rhombohedral Sc1 Te2 Y1 in R-3m, #166 | r²SCAN | mass density 5.90 g cm⁻³ | decomposition energy ΔE_d (compound minus competing phases) 62 meV atom⁻¹ | cohesive energy (E_coh) 4.56 eV per atom | density of states at the Fermi level 0.68 per eV per atom
TiO(SeO3) in P-1 | r²SCAN | mass density 3.94 g cm⁻³ | decomposition energy ΔE_d (compound minus competing phases) 73 meV atom⁻¹ | cohesive energy (E_coh) 5.08 eV per atom